Computed values

compound & symmetry & functional & result \\
\hline
Mg$_{5}$AgIn & #123 & HSEsol & computed band gap 0.00 eV \\
MgZn$_{2}$SeTe$_{2}$ & #156 & WC & computed lowest direct bandgap 0.474 eV \\
Pt$_{5}$Cd & #65 & TM & reflectance at 589 nm 72.03 %; index of refraction at 589 nm 2.283; 589 nm extinction coefficient 4.677; index of refraction at 193 nm 1.687; 193 nm extinction coefficient 1.568 \\
YSc$_{2}$Ge$_{4}$ & #71 & PET-OMAD-S (machine-learned potential) & volume per atom 19.5 Å3/atom \\